Calculated properties

According to r²SCAN+rVV10 on r²SCAN geometries, an added Sb atom in a-InGaZnO₄ (εF = Eg/2, referenced to the VBM) (remark: not checked against measurements; a learned potential made the glass; the cell was lower at charge +3 and +4, which isn't counted) has an equilibrium charge state of 5 e.